First-principles data

* ScTi2VRu8Ge3As [P4/mmm], no spin: r2SCAN E_f -0.6 eV per atom
* SrNbWTe₅ [P1̄]: r2SCAN E_f -0.7 eV per atom
* NiMn₂S₄ [Fd3̄m]: r2SCAN E_f -0.8 eV per atom
* delafossite AgRhO₂: r2SCAN E_f -0.7 eV per atom